{"compound": "Cu3Au-type TiIr3", "system": "Pd_Ir, 1 of 24 replaced", "method": "hybrid DFT (HSE06)", "electronic density of states near the Fermi level (within about 0.4 eV) [states/eV per atom]": 0.503}